Crystal, System, Method, Remark, Isotropic ⁶⁹Ga hyperfine coupling [MHz], Principal ⁶⁹Ga hyperfine value (smallest in size) [MHz], Principal ⁶⁹Ga hyperfine value (middle in size) [MHz], Principal ⁶⁹Ga hyperfine value (largest in size) [MHz]
a-Ga2O3, "Ga atom (neighbours O at 1.85, 1.89, 1.95 and 2.32 Å; nearest metal Ga at 2.89 Å; 2.04 Å from the defect) with the most spin in its sphere at an O vacancy holding one H (charge 0; as H on metal; the missing O was bonded to 3 Ga; nearest metals Ga at 1.6 Å, Ga at 2.0 Å, Ga at 2.1 Å, Ga at 3.3 Å and Ga at 3.4 Å)", HSE06 on r2SCAN geometries, not checked against measurements; a learned potential made the glass; this method's Ga and In couplings were 30 to 70% too small in two measured radicals; the isotropic part lacks core polarization; this form is never the stable one in HSE06, 1845, 1786, 1790, 1960